Calculated properties

Ga2Se5 (space group I4/m), wavelength: 248 by HSE06 with independent particles, at long wavelengths => zero-frequency refractive index n(0) from HSE06 bands in the IPA 2.99, long-wavelength birefringence in the independent-particle approximation with HSE06 bands 0.642